{"compound": "the reaction AlH2* → AlH* + H* on Ru(0001)", "method": "optB88-vdW//rev-vdW-DF2", "remark": "this method puts whole depositions too far uphill", "surface reaction energy ΔE, each adsorbate in its own cell [eV]": -0.05}
{"compound": "CSi", "space_group": "P6₃mc, no. 186", "system": "Ti_Si at the (4,4) quadruple Shockley stacking fault (4SSF) on (0001), 4H polytype, Zhdanov numbers counted towards the Si face, charge 0, relative to its cubic site in the bulk", "method": "HSE06 on r2SCAN geometries (VASP)", "remark": "not checked against measurements", "site energy E_site in hexagonal (ABA) stacking at a distance of 0.9 Å from the central plane of the fault in the anion-face direction [eV]": 0.088, "site energy ΔE in a cubic stacking environment, 1.6 Å from the centre of the planar defect towards the cation-terminated face [eV]": 0.008}
{"compound": "monoclinic HfO₂", "space_group": "P2₁/c, no. 14", "system": "Cu-for-Hf substitution, net spin 2 μB at charge +1 and 1 μB at charge 0", "method": "DD-r2SCAN", "remark": "the same atoms are lower as another defect; the spin is unsure; the host also self-traps holes; such values missed their lab check", "vertical valence-band-to-defect transition energy, initial charge +1 [eV]": 1.95}
{"compound": "decomposition of surface-bound SiCl₃ to surface-bound SiCl₂ and chlorine adatom on Mo(110)", "method": "harmonic transition-state theory on RPBE//rev-vdW-DF2", "remark": "the saddle is mainly another motion than the bond's breaking", "log10 of the rate constant of the forward reaction in s⁻¹ at 200 °C": 11.9, "log10 of the rate constant of the forward reaction in s⁻¹ at 300 °C": 12.0, "log10 of the rate constant of the forward reaction in s⁻¹ at 400 °C": 12.0, "log10 of the reverse rate coefficient in s⁻¹ per surface site at 300 °C, for unit coverages of the reacting species": 6.5}
{"compound": "wurtzite AlN with 25% Zn and 25% Zr on the cation sublattice", "system": "stress-free, one quasi-random Al24Zn12Zr12N48 cell, single domain", "method": "r2SCAN+rVV10", "electronic (clamped-ion) part of the piezoelectric coefficient e33 [C m⁻²]": -0.65, "ionic contribution to the piezoelectric coefficient e33 [C m⁻²]": 3.39, "C33 (clamped-ion) [GPa]": 378}
{"compound": "In₂O₃ (amorphous)", "system": "O atom (bonded to 3 In; 2.81 Å from the defect) at interstitial H (charge -1; as H on metal; nearest metals In at 1.8 Å, In at 1.9 Å, In at 3.2 Å, In at 3.3 Å and In at 3.4 Å)", "method": "r2SCAN", "remark": "such values missed their lab check; a learned potential made the glass; usually not the lowest form at this charge; includes a lasting rearrangement of the glass", "¹⁷O quadrupolar coupling constant C_Q [MHz]": 4.47, "quadrupole asymmetry parameter η": 0.46}
{"compound": "aqueous conversion of [RuO2F(OH)(H2O)] (trigonal bipyramidal, triplet) to [RuO2F(OH)(H2O)] (trigonal bipyramidal, singlet)", "method": "LC-ωPBE-D3(BJ)/SMD//B3LYP-D4 with no outer waters", "remark": "not checked against measurements", "standard Gibbs energy difference (products − reactants) at 25 °C [kJ/mol]": 16.6}
{"compound": "perovskite-type BRh₃Sc", "system": "r2SCAN structure", "method": "r2SCAN + spin-orbit coupling", "ballistic-limit conductance per cross-sectional area, current crossing the (001) plane [×10¹⁵ S/m²]": 0.622, "ballistic-limit conductance per cross-sectional area, current crossing the (110) plane [×10¹⁵ S/m²]": 0.583, "ballistic-limit conductance per cross-sectional area, current crossing the (111) plane [×10¹⁵ S/m²]": 0.603}